DFT results

Na2AuIn (space group F-43m, #216) was studied in DFT (r2SCAN), where its median-to-maximum ratio of the plasma frequencies along the three principal axes equals 1.
Li3HgBi2 (space group P4/mmm) was studied in r²SCAN+rVV10, where its volume per atom equals 21.4 Å^3/atom.
Within DFT (r2SCAN), NaVB4 (space group P6/mmm, #191) is found to have a line resistivity at 8 nm linewidth and 300 K (square cross-section, r2SCAN) of 53.0 micro-ohm cm.
TiNF (space group P21/c, #14) was studied in optB86b-vdW, where its volume per atom equals 10.3 Å^3/atom.
Within an optimally tuned hybrid (PBE-based, with a spin-orbit correction), ordered Mg0.5Zn0.5SiO3 (space group Pbca, #61) is found to have a calculated difference between the minimum direct gap and the fundamental gap with the optimally tuned hybrid functional of 0.00 eV.
Within DFT (r2SCAN), Mg3NiPt2Sn3 (space group P-62m, #189) is found to have a mass density of 8.95 g/cm³, a signed distance to the hull of all other phases (positive above) of 46 meV per atom, a cohesive energy per atom of 3.97 eV atom⁻¹ and a DOS at EF of 0.31 per eV per atom.
BaAg2SiTe4 (space group I222, #23) was studied in r²SCAN+rVV10, where its calculated energy gap equals 0.00 eV.
Within r²SCAN+rVV10, BaIr2B2 (space group I4/mmm, #139) is found to have a magnetic moment per atom of 0.00 μB/atom.
Within r²SCAN+rVV10, MoO2Cl2·H2O (space group Pmn21) is found to have a frequency of the lowest-lying optical mode of 59 cm⁻¹ and a max. Gamma-point phonon frequency (incl. LO/TO splitting) of 3734 cm⁻¹.
Within r²SCAN+rVV10, Ca3Ga2Ge (space group Cmcm) is found to have a volume per atom of 25.4 Å^3/atom.
CsHS (space group P4/nmm, #129) was studied in hybrid DFT (HSE06), where its calculated energy gap equals 4.02 eV.
Within DFT (r2SCAN), full-Heusler DyPd2Pb is found to have an E_form of -0.76 eV atom⁻¹.
LuIn2 (space group P6/mmm, #191) was studied in DFT (r2SCAN), where its mass density equals 9.31 g/cm³, its cohesive energy per atom equals 3.46 eV atom⁻¹ and its DOS at EF equals 0.382 per eV per atom.
Within r²SCAN+rVV10, for the best-conducting or the mean polarisation, AgScOBr (space group Pmmn, #59) is found to have a photon energy at which the interband ε2 reaches 1 for the best-conducting or the mean polarization of 4.05 eV and an energy of the first plasmon for the polarisation of highest conductivity or averaged over polarisations of 1.99 eV.
Within r²SCAN+rVV10, CuGa4 (space group P4/mmm, #123) is found to have a volume per atom of 17.0 Å^3/atom.
Within r²SCAN+rVV10, CaV2O6 (space group C2/m, #12) is found to have a volume per atom of 12.1 Å^3/atom.
Within DFT (r2SCAN), LiBaCl3 (space group I4/mcm) is found to have a volume per atom of 23.6 Å^3/atom.
K2PdTe (space group Cmcm, #63) was studied in r²SCAN+rVV10, where its total (electronic + ionic) dielectric constant equals 10.2.
NaLiWO4 (space group Cc, #9) was studied in DFT (r2SCAN), where its volume per atom equals 15.5 Å^3/atom.
Within r²SCAN, for the best-conducting or the mean polarisation, BaZn2Al2 (space group P4/nmm, #129) is found to have an energy of the first plasmon for the polarisation of highest conductivity or averaged over polarisations of 11.30 eV.
PbHfF6 (space group Cmme) was studied in DFT (r2SCAN), where its volume per atom equals 13.9 Å^3/atom.
Within r²SCAN+D4, BiSbI4Cl2 (space group Cm) is found to have an E_form of -0.64 eV atom⁻¹.
Within r²SCAN+rVV10, K3AuSn4 (space group Pmmn, #59) is found to have an E_form of -0.37 eV atom⁻¹.
LaYPd2Si6 (space group P4mm, #99) (element: Pd) was studied in r²SCAN, with a core hole, where its mean EB(Pd 3d5/2) with the core hole included equals 337.80 eV and its largest Pd 3d5/2 core-level shift between any two sites equals 0.20 eV.
SrPdF4 (space group I4/mcm) was studied in DFT (r2SCAN), where its volume per atom equals 15.1 Å^3/atom.
NaLi2InP2 (space group I-42d, #122) was studied in r²SCAN+rVV10, where its magnetic moment per atom equals 0.00 μB/atom.
Within r²SCAN+rVV10, YCBr (space group C2/m, #12) is found to have a volume per atom of 21.5 Å^3/atom.
Within DFT (r2SCAN), HfBeZn (space group P-6m2, #187) is found to have a volume per atom of 14.8 Å^3/atom.
Within DFT (r2SCAN), La6MgSn (space group Fm-3m, #225) is found to have a magnetic moment per atom of 0.15 μB/atom.
Hf2Nb5Pt (space group P4/mmm, #123) was studied in PBEsol with the coupling to phonons, where its Sommerfeld coefficient equals 34.04 mJ/(mol K²).
Within DFT (r2SCAN), YThP2 (space group R-3m) is found to have a spectral width of the transparent region above the lowest plasmon frequency of 0.26 eV, a width of the hyperbolic energy window of 0.00 eV, a chroma C* of 6, a CIE L* of 60, a redness (a*) of -2 and a colour coordinate b* of -5.
Ni3Ga2Si (space group P6/mmm, #191) was studied in DFT (r2SCAN), where its E_form equals -0.34 eV atom⁻¹.